According to SevenNet-0 (machine-learned potential), SrCu2Sb2 (space group P4/nmm, #129) has a volume of 22.7 Å³ per atom.
At the PBEsol level, InGaAl2N4 (space group P4mm, #99) shows a density of states within about 0.4 eV of the Fermi level of 0.043 states/eV per atom.
According to PBE, rocksalt ScN has a highest zone-centre vibration of the computed cell of 527.6 cm⁻¹.
At the PBEsol level, a silver dopant on a cadmium site in Li2AuCd (space group Fm-3m, #225) (1 in 8) shows a substitution energy of 0.18 eV.